Calculated properties

Nb4MoSe9S (R3m, rhombohedral) | r2SCAN+rVV10 | magnetic moment per atom 0.23 μ_B/atom
KNiVO4·H2O (Pmn2_1, orthorhombic) | r2SCAN+U | magnetic moment per atom 0.00 μ_B/atom
CrUOSe2 (C2/m, monoclinic) | r2SCAN | magnetic moment per atom 1.20 μ_B/atom
Zr5MnRu4 (P4/mmm) | r2SCAN | magnetic moment per atom 0.22 μ_B/atom
Ti2FeAl2 (I41/amd) | r2SCAN | magnetic moment per atom 0.01 μ_B/atom
WFe5Al2 (I4/mmm, tetragonal) | r2SCAN | magnetic moment per atom 0.00 μ_B/atom
Hf4V2Al3C3 (C2/c, monoclinic) | r2SCAN | magnetic moment per atom 0.00 μ_B/atom
Ta3WSe8 (Cm, monoclinic) | r2SCAN+rVV10 | magnetic moment per atom 0.08 μ_B/atom
CoNi2 (C2/m, monoclinic) | r2SCAN | magnetic moment per atom 1.11 μ_B/atom
V3Pd4 (P6/mmm, hexagonal) | r2SCAN | magnetic moment per atom 0.00 μ_B/atom
CrAg3Au12 (P4/mmm, tetragonal) | r2SCAN | magnetic moment per atom 0.28 μ_B/atom
C22H20N2O18U2 (P-1, triclinic) | r2SCAN+rVV10 | magnetic moment per atom 0.00 μ_B/atom
RbAcMnSe3 (P2_1/m, monoclinic) | r2SCAN+rVV10 | magnetic moment per atom 0.00 μ_B/atom
MgFe4Ge6 (I-42m) | r2SCAN | magnetic moment per atom 0.00 μ_B/atom
CaFe2AsN (Cmcm) | r2SCAN | magnetic moment per atom 0.00 μ_B/atom
Co3ZnAl2 (P4/mmm, tetragonal) | r2SCAN | magnetic moment per atom 0.00 μ_B/atom